Computed values

the reaction Ti(N(CH3)2)3(Cp)* → Ti(N(CH3)2)3* + (Cp)* on Si-terminated C54-TiSi2(111) precovered with 3.3 N(CH3)2 per nm² (surface cell area 1.82 nm²) was studied in rev-vdW-DF2, where its transition-state Ti–C bond length for the bond being broken equals 3.21 angstrom, its imaginary frequency of the transition state (magnitude, rigid slab) equals 56 1/cm, its q_Bader(ads) at the TS equals -0.04 e and its ΔZPE‡ (forward) equals -0.03 eV.